Simulation summary

Q: What does r2SCAN meta-GGA give for Tm2Cd2Zn15 in No. 166?
A: The bulk modulus is 93 GPa.

Task: estimate the r2SCAN+rVV10 result for NaHCl2 in No. 12.
Answer: bulk modulus 15 GPa